Calculated properties

formula  system  theory  remark  absolute IR intensity A per cell (E-field perpendicular to the surface) [km/mol]
OH-terminated α-cristobalite SiO2(101) with 4.9 single Si-OH groups per nm²  band of the O-H stretch of weakly hydrogen-bonded OH bonded to Si (one mode per cell) at the reacting site before the step O-Hf(C5H5)(NMe2)(OH)* + H2O → O-Hf(C5H5)(OH)2* + HNMe2 (earlier: HfCp(NMe2)3 binds at O-H and loses NMe2 as HNMe2, then H2O replaces the grafted group's NMe2 with OH, releasing HNMe2), simulation cell of 1.6 nm²  DFT (PBEsol)  not checked against measurements  100